r2SCAN run on tetragonal Zr6AlSn (space group P4/mmm, no. 123), 119Sn Mössbauer parameters finished: Sn Mössbauer shift δ (w.r.t. CaSnO3 or SnO2) = 1.49 mm/s, quadrupole splitting ΔEQ of Sn = 0.10 mm/s, Vzz at the Sn nucleus = -1.21 ×10²¹ V/m², ηQ(Sn) = 0.00
HSE06 run on triclinic Fe3Cr2V(PO4)6 (space group P1, no. 1) finished: largest unsigned sphere-projected magnetic moment among iron sites = 4.01 μ_B, largest unsigned sphere-projected magnetic moment among chromium sites = 2.54 μ_B, largest unsigned sphere-projected magnetic moment among vanadium sites = 1.49 μ_B
r2SCAN+rVV10 run on triclinic C18H12CrF6 (space group P-1, no. 2) finished: stiffness coefficient c45 = 1.3 GPa, stiffness coefficient c46 = 0.4 GPa, stiffness coefficient c56 = -1.4 GPa
r2SCAN run on tetragonal HfTi4Bi4 (space group I4/m, no. 87) finished: mean atoms-in-molecules (AIM) charge on Hf = 0.65 e, mean atoms-in-molecules (AIM) charge on Ti = 1.03 e, mean atoms-in-molecules (AIM) charge on Bi = -1.19 e